| Crystal | Case | Functional | Remark | Enthalpy at 298 K relative to the separated reactants [kJ/mol] |
|---|---|---|---|---|
| an intermediate of the gas-phase protolysis RhF6 + HCl → RhClF5 + HF | quartet, whose only reacting bonds are the old Rh-F and the new H-F | r²SCAN-D4//ωB97X-D3(BJ) | not checked against measurements | -6.1 |